First-principles data

Q: What does OFR2 give for Cu$_{2}$SiSe$_{3}$ (Cc) (remark: doubtful: it includes the strain energy of another functional's geometry)?
A: The formation energy is -0.29 eV/atom.

Q: What does rev-vdW-DF2 give for a sheet of W$_{2}$SeTe$_{3}$ (P2/m) (layer count 1)?
A: The calculated smallest direct gap is 1.176 eV.

Task: estimate the r2SCAN meta-GGA result for a (110) slab of V$_{3}$WCr (C2/m) (8.7 Å slab).
Answer: surface energy 3.21 J/m2

Q: What does DFT (PBEsol) give for neutral interstitial N (N$_{i}$) in Hf$_{8}$CN$_{7}$ (P2/m) (relative to the pure elements, supercell of 32 atoms)?
A: The formation energy is 2.35 eV.

Q: What does PET-OMAD-S+D3(BJ) (machine-learned potential) give for Bi2SeTe2 (C2/m)?
A: The volume is 29.8 Å³/atom.

Q: What does PET-OMat-S (machine-learned potential) give for Ga substituting for Hg in HgSe (P42/mnm) (1 in 16)?
A: The substitution energy is -0.83 eV.

Q: What does HSE06 hybrid DFT give for a (010) slab of InPd$_{4}$Sb$_{3}$ (Imm2) (16.8 Å slab)?
A: The work function is 4.97 eV.

Task: estimate the WC result for a neutral Al vacancy defect (Vac$_{Al}$) (site 2 of 3) in Sr$_{2}$Zn$_{3}$InAl$_{4}$ (P-4m2) (calculated in a cell of 30 atoms).
Answer: density of states within about 0.4 eV of the Fermi level 0.376 states/eV per atom

Q: What does HSE06 hybrid DFT give for the (001) surface of MnNiGe (Pnma) (7.0 Å film)?
A: The density of states within about 0.2 eV of the Fermi level is 0.441 states/eV per atom, the spin polarisation near the Fermi level is -26.17 % and the largest spin moment on one atom is 4.135 μB.

Q: What does r2SCAN meta-GGA give for a neutral Ru vacancy defect (Vac$_{Ru}$) in La$_{2}$RuPd (Fm-3m) (relative to the pure elements, supercell of 32 atoms)?
A: The formation energy is -0.10 eV.

Task: estimate the PBEsol+DMFT result for a (110) slab of CoPt$_{3}$ (P4/mmm) (5.8 Å slab).
Answer: largest lasting moment of a d shell in the paramagnet 1.854 μB and largest instantaneous moment of a d shell 2.010 μB

Task: estimate the SevenNet-0 (machine-learned potential) result for substitutional Al on the Si site (Al$_{Si}$) (site 4 of 6) in Si$_{6}$Ge$_{5}$Sn (Pm) (1 out of 24).
Answer: substitution energy 0.20 eV

Q: What does rVV10 give for substitutional Fe on the Mo site (Fe$_{Mo}$) (next to 4 Se and 2 Te) in TaMoSe$_{3}$Te (Pmm2) (25% Fe doping)?
A: The density of states within about 0.4 eV of the Fermi level is 0.537 states/eV per atom.

Q: What does r2SCAN meta-GGA give for ZrCu$_{3}$ (C2/m)?
A: The density of states within about 0.4 eV of the Fermi level is 0.828 states/eV per atom.

Q: What does DFT (PBEsol) give for Sb substituting for Se in CuIn2AsSe2 (I-4m2) (1 in 10)?
A: The substitution energy is 1.39 eV.

Q: What does r2SCAN meta-GGA give for a (100) slab of AgBO$_{2}$ (C2/c) (8.7 Å slab)?
A: The electron affinity is 5.16 eV.